First-principles data

When InAlAsP [Pmm2, #25] (uniaxial strain ∥ [100]: +2%) is calculated with DFT (PBE), the E_strain is 2.800 meV per atom and the longitudinal stress in uniaxial tension (+) or compression (−) is 1.806 GPa.

When hieratite (potassium hexafluorosilicate) (uniaxial strain ∥ [001]: +0.8%) is calculated with PET-OMat-S (machine-learned potential), the E_strain is 0.069 meV per atom and the longitudinal stress in uniaxial tension (+) or compression (−) is 0.175 GPa.

We ran MACE-MPA-0 (machine-learned potential) on In2ScGa2AlN6 [Cm, #8] (uniaxial strain ∥ [001]: -0.5%) and found that its E_strain is 0.163 meV per atom and its longitudinal stress in uniaxial tension (+) or compression (−) is -0.785 GPa.

We ran rVV10 on AgSbCl4 [C2/m] (+3% biaxial strain in the (100) plane) and found that its E_strain is 5.555 meV per atom and its average in-plane normal stress (+ tensile, − compressive) is 1.073 GPa.

When rock salt rubidium bromide (uniaxial strain ∥ [001]: -3%) is calculated with PET-OMAD-S (machine-learned potential), the E_strain is 4.035 meV per atom and the longitudinal stress in uniaxial tension (+) or compression (−) is -1.175 GPa.

When PbTiCSe [R3m, #160] (biaxial ε∥ = +0.75%, (0001) plane) is calculated with rev-vdW-DF2, the E_strain is 0.554 meV per atom and the average in-plane normal stress (+ tensile, − compressive) is 0.534 GPa.

We ran PET-OMat-S (machine-learned potential) on TaNbRu6 [P4/mmm, #123] (biaxial ε∥ = -1.5%, (100) plane) and found that its E_strain is 6.989 meV per atom and its average in-plane normal stress (+ tensile, − compressive) is -5.233 GPa.

When Sc2GaAlN4 [Imm2, #44] (uniaxial strain ∥ [010]: +1.5%) is calculated with MACE-MPA-0+D3(BJ) (machine-learned potential), the E_strain is 1.906 meV per atom and the longitudinal stress in uniaxial tension (+) or compression (−) is 3.909 GPa.